Calculated properties

compound & space group & method & bulk modulus [GPa] \\
\hline
CoNiCuGa$_{2}$ intermetallic & P3m1 & HSE06 & 143 \\
CaGe$_{2}$AsP & P2/m & rVV10 & 46 \\
TiNbAl$_{4}$ intermetallic & Amm2 & PBEsol & 126 \\
rhombohedral CaH2Pt & R-3m, no. 166 & PBEsol & 54 \\
Ta$_{2}$CrMn$_{2}$Re intermetallic & C2/m & PET-OMat-S (machine-learned potential) & 223 \\
CoPtGeSi & Pmc2$_{1}$ & MACE-MPA-0 (machine-learned potential) & 175 \\
Sn$_{4}$Pb$_{2}$SiC & I$\bar{4}$ & PBEsol & 52 \\
TaPd$_{5}$ intermetallic & C2/m & MACE-MPA-0 (machine-learned potential) & 198 \\
PtAl7 & P2/m & PBEsol & 107 \\
Ir$_{2}$NiGa intermetallic & P4/mmm & r2SCAN & 274 \\
Ti$_{3}$AlN$_{4}$ (titanium aluminum nitride) & Pm$\bar{3}$m & PBEsol & 287 \\
Mg$_{4}$CuAl intermetallic & I422 & PET-OMat-S (machine-learned potential) & 50 \\
Cs2N3Br & P4/mbm & PET-OMat-S (machine-learned potential) & 14 \\
ordered Hg$_{0.125}$Zn$_{0.875}$S & P3m1 & PBEsol & 75 \\
YInN$_{2}$ (yttrium indium nitride) & Pmn2$_{1}$ & PET-MAD-S 1.6 (machine-learned potential) & 121 \\
Na2Au2Ba2Te3Se & P1 & PBEsol & 25 \\